DFT results

At the r2SCAN+rVV10 level, Mg cluster with 5 atoms on Mo(110) (lowest flat-lying form) shows a smallest Mg-Mg separation within the cluster of 3.10 Å, a shortest distance to a surface Mo atom of 2.76 Å, a total Bader charge of the cluster of 5.44 e, a Hirshfeld-partitioned net spin moment on the supported cluster of 0.0 μB and a cluster–support adhesion energy, E_adh (gas-phase cluster fixed in the adsorbed geometry as reference, positive for binding) of 10.76 eV.
According to r2SCAN+rVV10, Y/Nb co-substituted Pca2₁ HfO2 (Y on 6.25% of cation sites, Nb on 6.25% of cation sites) ((001) film at -2% biaxial strain, one quasi-random Hf28Y2Nb2O64 cell, uniform polarization reversal through the tetragonal structure) (remark: this method missed its lab check; real films switch at far lower fields) has a forward-switching intrinsic Ec, from the steepest gradient of the energy–polarization path of 16.6 MV/cm and an ideal coercive field from the steepest point of the switching energy profile, backward of 17.2 MV/cm.